{"compound": "wurtzite GaN", "space_group": "P63mc", "system": "Fe on Ga's site next to a vacancy of Ga, charge -3, spin 5/2, about C1 symmetry", "method": "PBEsol on HSE06 geometries", "net spin on all the Fe atoms [electrons]": 3.76, "net spin on all the Ga atoms [electrons]": 0.18, "net spin on all the N atoms [electrons]": 1.05}
{"compound": "bixbyite In2O3", "system": "substitutional iron on the indium site, spin-2 defect with charge +1, at the indium site surrounded by 6 oxygen atoms at an average of 2.19 Å, symmetry close to C2", "method": "r2SCAN on HSE06 geometries", "net spin on all the Fe atoms [electrons]": 3.54, "net spin on all the In atoms [electrons]": 0.04, "net spin on all the O atoms [electrons]": 0.42}
{"compound": "diamond cubic Si", "space_group": "Fd-3m", "system": "indium on a lattice site next to interstitial iron, 0 charge state, S = 3/2, near-C2v symmetry", "method": "DD-PBE0 on HSE06 geometries", "net spin on all the Fe atoms [electrons]": 2.48, "net spin on all the In atoms [electrons]": 0.07, "net spin on all the Si atoms [electrons]": 0.45}
{"compound": "monoclinic HfO2", "system": "interstitial iron, net charge 0, spin quantum number 1, approx. C1 local symmetry", "method": "HSE06", "net spin on all the Fe atoms [electrons]": 2.58, "net spin on all the Hf atoms [electrons]": -0.49, "net spin on all the O atoms [electrons]": -0.09}